orthorhombic TlF (Pbcm): theory against experiment

### Density
| source | value | notes |
|---|---|---|
| expt. | 8.36 g/cm³ | orthorhombic |
| expt. | 8.23 g/cm³ | 277 K |
| optB86b-vdW | 8.63 g/cm³ | calculated |
| HSEsol | 8.62 g/cm³ | calculated |
| r²SCAN | 8.47 g/cm³ | calculated |
| rev-vdW-DF2 | 8.45 g/cm³ | calculated |